Simulation summary

* trigonal Sc₂ZrB₄Bi₂ [P3̄m1]: r2SCAN meta-GGA calculated E_g 0.00 eV
* MnNi2Pt3 [P-3m1], (0001) surface: r2SCAN meta-GGA vacuum work function 4.83 eV
* cubic MgNi₂O₃ [Fm3̄m]: HSE06 hybrid DFT cell volume per atom 9.2 Å³ per atom
* MoBS3 [P-3m1]: r2SCAN+rVV10 formation energy -0.78 eV atom⁻¹
* Tl3CdICl4 [C2/m], (40-1) surface: r2SCAN+rVV10 surface formation energy 0.23 J/m^2
* double perovskite Ca₂MgTeO₆(011) surface: r2SCAN meta-GGA surface formation energy 1.45 J/m^2
* Gd2NH [R-3m]: r2SCAN meta-GGA cell volume per atom 15.5 Å³ per atom
* triclinic Hf₂Zr₂Si₇P [P1̄]: r2SCAN meta-GGA net spin moment 0.00 μ_B/atom
* Ta5Sb4 [I4/m]: r2SCAN meta-GGA density 12.18 g/cc, E_compound − E_competing phases -36 meV/atom, E_coh 5.76 eV atom⁻¹, electronic density of states at the Fermi level N(E_F) 0.40 per eV per atom
* ZrBS [Cmcm]: r2SCAN+rVV10 formation energy -1.16 eV atom⁻¹
* Mg2GeO4 [P4122], (110) surface: r2SCAN meta-GGA surface formation energy 1.15 J/m^2
* trigonal Hf₂InB₃ [P3̄m1]: r2SCAN meta-GGA net spin moment 0.00 μ_B/atom
* monoclinic Ag₄Au₄In [C2/m]: r2SCAN meta-GGA shear modulus 24 GPa, elastic modulus (E) 68 GPa
* trigonal Hf₇Rh₂B₁₁ [P3̄m1]: r2SCAN meta-GGA cell volume per atom 11.2 Å³ per atom
* cubic AgNiCo₄S₈ [F4̄3m]: r2SCAN meta-GGA cell volume per atom 15.6 Å³ per atom
* tetragonal Na₄SiO₄ [P4̄2₁c]: HSE06 hybrid DFT calculated direct band gap 5.10 eV